DFT results

With PET-OMat-S (machine-learned potential), we obtain for orthorhombic Al4CuNiTa4 in Amm2 a volume of 15.5 A^3/atom. Calculations on monoclinic BeMg3O4 in Cm with DFT-HSE06 yield a computed energy gap of 5.53 eV. With DFT-r2SCAN, we obtain for rhombohedral Li7O6Ta in R3 (+1.2% [0001] uniaxial strain) (remark: without LO-TO splitting) an ω_max(Γ) of 753 cm⁻¹. Calculations on orthorhombic AlAuTa2 in Cmm2 with rSCAN yield a computed energy gap of 0.00 eV. Calculations on tetragonal As2CuO2Y2Zn in P-4m2 (+1.6% (110) biaxial strain) with MACE-MPA-0 (machine-learned potential) yield an energy relative to the unstrained structure of 3.993 meV per atom and a mean biaxial stress (tension positive) of 2.350 GPa. Calculations on orthorhombic Ge2MnRuY in F222 with HSE12 yield a computed energy gap of 0.00 eV. With DFT-r2SCAN, we obtain for trigonal Hg4STe3 in P3m1 a minimum optical phonon frequency ω_min at the Γ point (imaginary modes negative) of 14.04 cm⁻¹. With DFT-HSE06, we obtain for MoP4 in C2/m a density of states within about 0.2 eV of the Fermi energy of 0.182 states/eV per atom. Calculations on tetragonal AgCl4In in I-4 with DFT-PBEsol yield a VRH shear modulus G of 2.14 GPa, an isotropic Young's modulus in the Voigt–Reuss–Hill (VRH) scheme of 5.46 GPa, a C11 of 5.07 GPa, a C12 of 2.39 GPa and a C13 of 4.69 GPa. Calculations on Ba4Li3AgP4 in Imm2 with TASK yield a computed energy gap of 1.68 eV. With r2SCAN+SOC, we obtain for B2 RuTi in Pm-3m (-3% [111] uniaxial strain) a computed energy gap of 0.00 eV. Experimentally, unstrained RuTi (B2, Pm-3m) has a band gap of 0 eV (a metal, no gap). Calculations on tetragonal FOY with r2SCAN+D3(BJ) yield an εs of 13.1. Calculations on tetragonal CuHgLiS4Sn in I-4 with DFT-r2SCAN yield a computed minimum direct band gap of 0.615 eV. With DFT (LDA), we obtain for Ni7Ag in Fm-3m (on the lattice of Pd7Ag) (remark: doubtful) a density of states within about 0.2 eV of the Fermi energy of 2.232 states/eV per atom. With DFT-r2SCAN, we obtain for monoclinic GeLaSi4 in Cm a crystallographic density Dx of 4.665 g/cc, an average nearest-neighbour interatomic distance of 2.556 Å, a unit cell dimension a of 11.54 Å, a lattice parameter b of 3.784 Å, a unit-cell parameter c of 6.291 Å and an interaxial angle β in the conventional cell of 123.0 deg. Calculations on LiMg2AlSe4 in I-4 with PET-MAD-S 1.6 (machine-learned potential) yield an incompressibility of 44 GPa.